With DFT (LDA), we obtain for As₃Ga₃N₄Sb₂ in P3m1, #156 (at a pressure of 2 GPa) an electronic density of states near the Fermi level (within about 0.4 eV) of 0.330 states/eV per atom. Calculations on CuAl₅Ag in P-6m2, #187 with DFT-PBEsol yield an electronic density of states near the Fermi level (within about 0.4 eV) of 0.329 states/eV per atom. With DFT-PBEsol, we obtain for Zr₂HfN₃ in C2/c, #15 an electronic density of states near the Fermi level (within about 0.4 eV) of 0.312 states/eV per atom and an energy difference ΔE with respect to the Immm ordered configuration of 0.002 meV per atom. Calculations on NbFeO₂Se₂ in P2/m, #10 (treated as non-magnetic) with rev-vdW-DF2 (remark: doubtful) yield an electronic density of states near the Fermi level (within about 0.4 eV) of 0.702 states/eV per atom. With DFT-PBE, we obtain for InV₄C₃ in P6₃/mmc, #194 ((0001) biaxial strain, ε = +4.5%) an electronic density of states near the Fermi level (within about 0.4 eV) of 0.710 states/eV per atom, an energy relative to the unstrained structure of 55.50 meV per atom and an average in-plane stress (σ_xx + σ_yy)/2 (tensile > 0) of 15.56 GPa. With optB88-vdW, we obtain for ReMo₃S₈ in Pmm2, #25 (+1% strain along the [100] axis, no transverse cell relaxation) an electronic density of states near the Fermi level (within about 0.4 eV) of 0.249 states/eV per atom. With DFT-PBEsol, we obtain for BiAl₁₀InBa₁₀ in Pmm2, #25 ((001) biaxial strain, ε = +1.6%) an electronic density of states near the Fermi level (within about 0.4 eV) of 0.535 states/eV per atom, an energy relative to the unstrained structure of 3.584 meV per atom and an average in-plane stress (σ_xx + σ_yy)/2 (tensile > 0) of 1.096 GPa. Calculations on Al₉CuAg₂ in P4/mmm, #123 with DFT-r2SCAN yield an electronic density of states near the Fermi level (within about 0.4 eV) of 0.346 states/eV per atom.